Compound; Space group; Method; DOS at the Fermi level [per eV per atom]
rhombohedral BaHfSb2; R-3m; r2SCAN+rVV10; 0.17
Y3Ir2Ga2; Pbcm; r2SCAN; 0.53